Calculated properties

According to r2SCAN+rVV10, Cu2PuBr8 (C2/m) has a conduction-band effective mass of 7.90 m₀.

According to r2SCAN+rVV10, triclinic C₁₃H₁₈N₂O₇ (P1) has a calculated band gap of 3.98 eV.

According to r2SCAN, tetragonal V₂CrPt₉ (P4/mmm) has a cell volume per atom of 14.8 Å³ per atom.

At the r2SCAN level, Ra3TiO5 (I4/mcm) shows an average net Bader charge per Ra atom of 1.59 e, an average net Bader charge per Ti atom of 2.13 e and an average net Bader charge per O atom of -1.38 e.

At the r2SCAN level, HfTaNiSi2 (C2/m) shows a stiffness matrix element C11 of 365 GPa, a stiffness matrix element C12 of 142 GPa, a stiffness matrix element C13 of 109 GPa, a stiffness matrix element C22 of 297 GPa, a stiffness matrix element C23 of 158 GPa and a stiffness matrix element C33 of 340 GPa.

At the r2SCAN level, La4Ni5Cu2 (P2/m) shows a number of 5d electrons per lanthanum atom in filled states of 2.4, an occupied La 5d band center relative to the Fermi level of -2.39 eV, a number of 4f electrons per lanthanum atom in filled states of 0.2, an occupied La 4f band center relative to the Fermi level of -1.73 eV, a number of 3d electrons per nickel atom in filled states of 8.9 and an occupied Ni 3d band center relative to the Fermi level of -1.85 eV.

At the r2SCAN + SOC level, orthorhombic Sr₃Te₂Se (Immm) shows a VB split-off energy of 0.74 eV, a valence-band spin splitting of 0.00 meV, a valence-band spin-splitting constant of 0.00 eV Å, a conduction-band spin splitting of 0.00 meV and a linear spin-splitting coefficient of the conduction band of 0.00 eV Å.

According to r2SCAN+U, monoclinic La₂MnGaO₆ (P2₁/c) has an absolute difference between majority- and minority-spin VBM energies of 1.56 eV and a conduction band edge splitting ΔEc between spin channels of 1.78 eV.

According to r2SCAN+U, Ca4Mn3TiO10 (P1) has a magnetic moment per atom of 0.44 μB/atom.

According to r2SCAN, Ti4AgSi4 (C2/m) has a number of 3d electrons per titanium atom in filled states of 3.0, an occupied Ti 3d band center relative to the Fermi level of -1.75 eV, a number of 4d electrons per silver atom in filled states of 9.6, an occupied Ag 4d band center relative to the Fermi level of -6.20 eV, a number of 3p electrons per silicon atom in filled states of 3.1 and an occupied Si 3p band center relative to the Fermi level of -3.82 eV.

At the HSE06 level, monoclinic BaNiScSe₃ (C2/m) shows a calculated band gap of 0.78 eV.

At the r2SCAN level, rhombohedral Bi₃Cu₂Sb₃O₁₄ (R3̄m) shows a calculated band gap of the insulating spin channel of 3.02 eV.

According to r2SCAN, tetragonal La₂Ni₃ZnSb₄ (P4̄m2) has a DOS at the Fermi level (SOC included) of 0.38 per eV per atom.

At the r2SCAN level, tetragonal Ra₃Ti₂O₇ (I4/mmm) shows an energy above the convex hull of 38 meV atom⁻¹, an atomisation energy per atom of 6.00 eV/atom, a volumetric mass density of 8.12 g/cm3 and a spin-orbit-corrected formation energy per atom of -3.194 eV/atom.

According to r2SCAN, V3Mo2Cr (Cmmm) has a V–Cr nearest-neighbor distance of 2.57 Å and a V–Mo nearest-neighbor distance of 2.61 Å.

At the r2SCAN+U level, tetragonal KCeCu₂F₈ (I422) shows a magnetic moment per atom of 0.08 μB/atom.

According to HSE06, trigonal Tl₃PbMn₂Cl₉ (P3̄m1) has a max. abs. magnetic moment per Mn atom (within atomic spheres) of 4.42 μ_B.

At the r2SCAN level, monoclinic CrMn₂Ru₃ (C2/c) shows a Mn–Ru nearest-neighbor distance of 2.64 Å, a minimum Ru–Ru interatomic distance of 2.64 Å and a Cr–Ru nearest-neighbor distance of 2.65 Å.

According to r2SCAN, monoclinic Sr₂InF₇ (P2₁/c) has a Vzz(In) of -3.80 ×10²¹ V/m², an electric field gradient asymmetry η at the indium nucleus of 0.32, an In quadrupolar coupling magnitude of 71.0 MHz and a maximum indium nuclear quadrupole resonance (NQR) frequency of 11.7 MHz.

According to r2SCAN, filled skutterudite PrOs₄Sb₁₂ has an average QTAIM atomic volume of Pr of 22.7 Å^3, an average QTAIM atomic volume of Os of 21.7 Å^3 and an average QTAIM atomic volume of Sb of 25.1 Å^3.

At the r2SCAN+rVV10 level, La4ScTe5 (I4/mmm) shows a plasma energy ħω_p of 3.78 eV, a square root of the mean-square Fermi velocity of 4.86 ×10⁵ m/s, a ρ·λ of 17.8 ×10⁻¹⁶ Ω m², a lowest free-carrier plasma energy of 3.07 eV, a maximum plasma frequency of 4.09 eV and a resistivity scaling figure of merit ρλ for the best axis of 15.5 ×10⁻¹⁶ Ω m².

According to r2SCAN+rVV10, monoclinic NiTeSe (Cm) has a number of 3d electrons per nickel atom in filled states of 8.7, an occupied Ni 3d band center relative to the Fermi level of -2.74 eV, a number of 5s electrons per tellurium atom in filled states of 1.9, an occupied Te 5s band center relative to the Fermi level of -11.91 eV, a number of 5p electrons per tellurium atom in filled states of 4.1 and an occupied Te 5p band center relative to the Fermi level of -3.72 eV.

At the r2SCAN+rVV10 level, orthorhombic Rb₂AsP₂ (Fmmm) shows a calculated band gap of 0.83 eV.

According to r2SCAN, cubic Sm₃Ni₆Ga₂ (Im3̄m) has a PDOS(EF) of samarium 5d orbitals per eV per atom of Sm of 0.87, a PDOS(EF) of nickel 3d orbitals per eV per atom of Ni of 0.48, a PDOS(EF) of gallium 4s orbitals per eV per atom of Ga of 0.037 and a PDOS(EF) of gallium 4p orbitals per eV per atom of Ga of 0.78.